When PbCdCs<sub>2</sub>Br<sub>6</sub> (space group P4/mmm) (1:1 superlattice) is calculated with PBEsol, the electron effective mass m* is 0.31 m₀.
We ran PW91 on Ca<sub>4</sub>P<sub>2</sub>O (space group I4/mmm) and found that its electron effective mass m* is 0.27 m₀.
We ran LDA on InGaAl2P4 (space group Pm) (2 + 2 superlattice) and found that its electron effective mass m* is 0.37 m₀.
We ran PBE on YScAlInN4 (space group Pm) (2 + 2 superlattice) and found that its electron effective mass m* is 0.40 m₀.